{"compound": "Ca2In8Ga", "space_group": "P4/mmm", "method": "r2SCAN", "volume per atom [Å^3/atom]": 25.8}
{"compound": "La2Pt4B", "space_group": "P21/m", "method": "r2SCAN", "volume per atom [Å^3/atom]": 20.3}
{"compound": "InPd₂Sr", "space_group": "P6₃/mmc", "method": "r2SCAN", "volume per atom [Å^3/atom]": 23.7}
{"compound": "Br₈CsFe₂Sn", "space_group": "P1", "method": "r²SCAN+U+rVV10", "volume per atom [Å^3/atom]": 33.2}